Bis(ethylbenzene)molybdenum adsorbed on dried amorphous SiO2 with 1.4 × 10¹⁴ free OH/cm² and strained, exposed surface Si (1.45 nm² cell) was studied in transition-state theory on rev-vdW-DF2//r2SCAN+rVV10 (remark: not checked against measurements; one patch of a glass that a learned potential made; the slab has a lower form), where its Arrhenius desorption activation energy of the intact molecule at 250 °C equals 0.79 eV, its log10 of the rate constant for non-dissociative desorption in s⁻¹ at 150 °C equals 9.5, its log10 of the rate constant for non-dissociative desorption in s⁻¹ at 250 °C equals 11.3 and its log10 of the rate constant for non-dissociative desorption in s⁻¹ at 350 °C equals 12.5.

Within optB88-vdW//r2SCAN+rVV10, the reaction SiH3(NiPr2) → SiH3* + NiPr2* (SiH3(NiPr2) = (diisopropylamino)silane) at a full inhibitor layer of butanethiol (bound by BuSH → C4H9S* + ½ H2; 6.1 per nm²) on bare W(110) surface (1.48 nm² cell) (remark: not checked against measurements; from a constrained structure, not a true saddle; the inhibitors move aside, over an unknown barrier) is found to have an energy of the transition state with respect to the separated reactants of 6.96 eV, an Ea from the adsorbed state of 7.49 eV and an ETS(inhibited) − ETS(uninhibited), each at its best site of 9.37 eV.

Within transition-state theory on optB88-vdW//r2SCAN+rVV10, tris(methylcyclopentadienyl)yttrium adsorbed on a full inhibitor layer of butanethiol (bound by BuSH + OH* → C4H9S* + H2O; 3.3 per nm²) on amorphous HfO2 surface with an OH density of 6.7 nm⁻² (1.19 nm² cell) (remark: not checked against measurements; crowded by its periodic images; one patch of a glass that a learned potential made; with estimated vibrations) is found to have an Arrhenius desorption activation energy of the intact molecule at 250 °C of 1.15 eV, a log10 of the rate constant for non-dissociative desorption in s⁻¹ at 150 °C of 4.5, a log10 of the rate constant for non-dissociative desorption in s⁻¹ at 250 °C of 7.1 and a log10 of the rate constant for non-dissociative desorption in s⁻¹ at 350 °C of 8.9.

The reaction Ru(tmm)(CO)3 → Ru(tmm)(CO)2* + CO* (Ru(tmm)(CO)3 = tricarbonyl(trimethylenemethane)ruthenium) at a full inhibitor layer of imidazole (bound by imidazole → C3H3N2* + ½ H2; 6.1 per nm²) on bare Cu(111) (1.48 nm² cell, gas at 10 Pa) was studied in transition-state theory on r2SCAN+rVV10 (remark: not checked against measurements; a higher saddle may lie on the way; a product has no bond to the surface, and might desorb; a surface atom is drawn up, over an unknown barrier; from a constrained structure, not a true saddle; the product can fall back, so it assumes a further step that takes 1 s; with estimated vibrations), where its log10 of the net rate per site in s⁻¹ at 150 °C, ignoring competing reactions equals -32.0, its log10 of the net rate per site in s⁻¹ at 250 °C, ignoring competing reactions equals -28.4 and its log10 of the net rate per site in s⁻¹ at 350 °C, ignoring competing reactions equals -25.9.

Within rev-vdW-DF2//r2SCAN+rVV10, the reaction RuO4 → RuO3* + O* at a full inhibitor layer of hexanethiol (bound by HexSH → C6H13S* + ½ H2; 5.6 per nm²) on bare TiN(100) surface (1.78 nm² cell) (remark: not checked against measurements; other bonds change too; the inhibitors move aside, over an unknown barrier) is found to have a ΔE_rxn (separated reactants → adsorbed products) of -2.76 eV.

Within optB88-vdW//r2SCAN+rVV10, the reaction RuO4 → RuO4* (between the inhibitors) at a full inhibitor layer of butanoic acid (bound by nPrCOOH → C4H7O2* + ½ H2; 6.3 per nm²), less one molecule per cell, on bare Ru(0001) (1.57 nm² cell) (remark: not checked against measurements; its electronic state is in doubt; the inhibitors move aside, over an unknown barrier) is found to have a ΔE_rxn (separated reactants → adsorbed products) of -4.08 eV.